Simulation summary

According to HSE06 ΔSCF on r2SCAN+rVV10 geometries, a C atom (in a molecule with no bond to the surface; bonded to 3 H and C; one of 3 alike) of intact adsorbed tBuOH on a-SiO2 functionalized with OH at 4.1 groups/nm² (coverage 0.69 × 10¹⁴ cm⁻²) (remark: not checked against measurements; one small patch, and a learned potential made the glass; the surface is metastable, as it has a lower form) has a core-level C 1s binding-energy shift (relative to C bonded to 3 H and C in gaseous tBuOH) of -0.08 eV.